First-principles data

aqueous conversion of [Ru(C2H4NO2)(OH)3(H2O)] (octahedral, triplet, ligand bound by 1 amine N and 1 carboxyl O) to [Ru(C2H4NO2)(OH)3(H2O)2] (octahedral, singlet, ligand bound by 1 amine N), balanced by liquid water; ligand, in any protonation state: glycinate; LC-ωPBE-D3(BJ)/SMD//B3LYP-D4 with no outer waters (remark: not checked against measurements); Gibbs energy change under standard-state conditions at 25 °C 64.7 kJ mol⁻¹